{"formula": "AgLi2Na2Cl3Br2", "sg": "#44", "xc": "PBEsol", "highest zone-centre vibration of the computed cell [cm⁻¹]": 300.9}
{"formula": "CrNb2Ta3N6", "sg": "#143", "xc": "SevenNet-0 (machine-learned potential)", "highest zone-centre vibration of the computed cell [cm⁻¹]": 624.1, "energy of mixing from TaNbN2 and TaCrN2 in the P-6 structure [meV/atom]": 43.14}
{"formula": "Hf2MoWO10", "sg": "Pm", "xc": "r²SCAN", "highest zone-centre vibration of the computed cell [cm⁻¹]": 1036}
{"formula": "SnGeO4", "sg": "F222", "xc": "PBEsol", "highest zone-centre vibration of the computed cell [cm⁻¹]": 801.2, "energy of mixing from SnO2 and GeO2 in the I41/amd structure [meV/atom]": 50.82}
{"formula": "zinc-blende GaN", "sg": "#216", "xc": "r²SCAN", "highest zone-centre vibration of the computed cell [cm⁻¹]": 688.3}
{"formula": "WTaSi4", "sg": "#22", "xc": "PET-MAD-S 1.6 (machine-learned potential)", "highest zone-centre vibration of the computed cell [cm⁻¹]": 431.8}
{"formula": "rhombohedral K2Sn2O3", "sg": "R-3m", "xc": "PBEsol", "highest zone-centre vibration of the computed cell [cm⁻¹]": 694.7}
{"formula": "InH3O3", "sg": "#176", "xc": "PBEsol", "highest zone-centre vibration of the computed cell [cm⁻¹]": 3550}
{"formula": "Bi4O4IBr3", "sg": "#6", "xc": "r²SCAN", "highest zone-centre vibration of the computed cell [cm⁻¹]": 502.9, "energy of mixing from BiOBr and BiOI in the Pnma structure [meV/atom]": 6.921}
{"formula": "Ge2ZrTiO8", "sg": "#3", "xc": "PBE", "highest zone-centre vibration of the computed cell [cm⁻¹]": 795.7}
{"formula": "Ga2TeS", "case": "two-dimensional (2D) nanosheet", "xc": "r²SCAN", "highest zone-centre vibration of the computed cell [cm⁻¹]": 310.9}
{"formula": "zinc-blende CdS", "xc": "PBE+D3(BJ)", "highest zone-centre vibration of the computed cell [cm⁻¹]": 286.9}